Simulation summary

Pd8SbTe2, (100) slab, about 7 Å thick (on the ordered crystal's own axes) by HSE06 (remark: doubtful) -> E_vac − EF 4.63 eV